First-principles data

crystal & space group & system & functional & remark & result \\
\hline
MgVO3 & Cmcm & - & PBEsol+U & doubtful & effective mass of electrons 2.23 m0 \\
Ba1 Cu1 Ge1 & P-6m2 & - & r2SCAN & doubtful: two programs disagree under PBEsol & ρ$_{0}$ × λ (∥ c) 94.61 10⁻¹⁶ Ω m² \\
Br1 Cs3 F2 & P-3m1 & - & r2SCAN & - & volume 32.9 Å³/atom \\
ordered Cd$_{0.25}$Mg$_{0.75}$O & Cmmm & - & DD-r²SCANH & - & theoretical min. direct gap 5.516 eV \\
Ag2ZnSiSeS3 & P1 & - & LDA & doubtful & harmonic mean of the directional hole effective masses 0.814 m0 \\
AgMgInSe3 & Cm & - & AK13 & doubtful & harmonic mean of the directional hole effective masses 1.089 m0 \\
Nb2 Pd1 & Fmmm & +1% (100) biaxial strain & r2SCAN & - & minimum optical phonon frequency ω$_{min}$ at the Γ point (imaginary modes negative) 74.45 cm^-1 \\
manganese(II) tantalate & C2/m & - & r2SCAN & - & largest local magnetic moment (spin contribution) 4.353 Bohr magnetons \\
Al1 N1 O1 Zn1 & Pmc2$_{1}$ & - & AM05 & - & theoretical min. direct gap 2.434 eV \\
GaAl6N3As4 & R3m & on the lattice of GaAl6N3P4 & HSE06 & - & theoretical E$_{gap}$ 0.00 eV \\
NbRuSi & P4/nmm & on the lattice of NbCoSi & TPSS & - & average DOS within approximately ±0.2 eV of the Fermi level 0.690 states/eV per atom \\
FrRb2Ag3Bi2 & R-3m & - & r2SCAN & without LO-TO splitting & highest phonon wavenumber at q = 0 (without LO–TO splitting) 171 cm^-1 \\
TaRu5Al4 & P4/mmm & - & HSE06 & without LO-TO splitting & highest phonon wavenumber at q = 0 (without LO–TO splitting) 373 cm^-1 \\
NaAlSbH & P63mc & - & evGW0@r²SCAN & - & theoretical min. direct gap 3.405 eV \\
Ag1 Au2 Zn1 & P4/mmm & P = 3 GPa & PBEsol & - & minimum optical phonon frequency ω$_{min}$ at the Γ point (imaginary modes negative) 69.78 cm^-1 \\
Ta2CrIr & P4/mmm & at 16 GPa & HSEsol & - & average DOS within approximately ±0.2 eV of the Fermi level 0.408 states/eV per atom; mean carrier speed at the Fermi energy 4.766 10⁵ m/s \\
Al2 B2 Ga1 P5 & Cm & uniaxial [010] strain of +1.5% & HSE06 & - & distance from gallium to the furthest atom in its first coordination sphere 2.350 Å; average Poisson strain -0.243 % \\
BaMg2O3 & Immm & at 2 GPa & DSH & - & theoretical min. direct gap 6.375 eV \\
K2 Se1 Sn1 Te3 Zn1 & Cm & - & r2SCAN & - & formation energy from the elements -0.75 eV atom⁻¹ \\
Na5Ga2 & R-3m & - & SevenNet-0 (machine-learned potential) & without LO-TO splitting & highest phonon wavenumber at q = 0 (without LO–TO splitting) 150 cm^-1 \\
dicalcium iron hexahydride & Fm-3m & - & PBEsol & - & bulk modulus K 64 GPa \\
Al1 Nb1 Ti1 & P6$_{3}$/mmc & - & MS2 & - & average DOS within approximately ±0.2 eV of the Fermi level 0.435 states/eV per atom \\
zinc zirconate & R-3 & - & r2SCAN & - & calculated density 5.829 g/cm³; average nearest-neighbor distance ⟨d$_{NN}$⟩ 2.039 Å; lattice constant a 5.364 Å; c 14.03 Å; average of the 6 shortest interatomic distances from the Zr site 2.113 Å \\
Ca2Hf3O8 & C2/m & +1.5% shear strain between [100] and [010] & MACE-MPA-0 (machine-learned potential) & - & strain energy per atom 0.308 meV per atom; shear stress 0.458 GPa \\
In3AlP2As2 & Amm2 & +1% uniaxial strain along [001] & HSE06 & without LO-TO splitting & highest phonon wavenumber at q = 0 (without LO–TO splitting) 365 cm^-1 \\
Cd1 Ga1 P1 Se1 & R3m & - & HSE06 & - & lattice constant a 4.025 Å; c 20.65 Å; calculated density 5.023 g/cm³; average nearest-neighbor distance ⟨d$_{NN}$⟩ 2.458 Å; Ga–neighbour distance averaged over the 4 closest atoms 2.431 Å \\
Sb1 Se1 Zr1 & Immm & - & MACE-MPA-0 (machine-learned potential) & - & volume 23.4 Å³/atom \\
ordered Mg$_{0.5}$Cd$_{0.5}$Sc$_{4}$Zr & I4/mmm & -0.8% (110) biaxial strain & PBEsol & - & minimum optical phonon frequency ω$_{min}$ at the Γ point (imaginary modes negative) 70.87 cm^-1 \\
Cu1 Na1 S1 & P6$_{3}$/mmc & - & TASK & - & theoretical E$_{gap}$ 1.67 eV \\
Na1 S5 Tl1 & Cm & - & r2SCAN & - & calculated density 3.635 g/cm³; average nearest-neighbor distance ⟨d$_{NN}$⟩ 2.320 Å; lattice constant a 10.54 Å; unit-cell parameter b 8.122 Å; c 4.142 Å; β (conventional cell) 92.94 deg \\
Mo2 Ta1 Ti1 & C2/m & - & BEEF-vdW & - & formation energy from the elements -0.07 eV atom⁻¹ \\
O8 Sc1 V2 Y1 & I-4 & - & OFR2 & - & formation energy referenced to the I41/a phases of ScVO$_{4}$ and YVO$_{4}$ 11.27 meV per atom \\